First-principles data

With MACE-MPA-0+D3(BJ) (machine-learned potential), we obtain for a two-dimensional (2D) nanosheet of B₂PN (remark: doubtful: the cell and its end members may not have kept one structure) a mixing energy relative to isostructural BN and BP sheets of 426.9 meV atom⁻¹.